Computed values

| compound | symmetry | system | theory | workfunction [eV] |
|---|---|---|---|---|
| intermetallic MgLa2Zn | P4/mmm, no. 123 | (110) surface plane, slab thickness = 10.7 Å | HISS | 2.81 |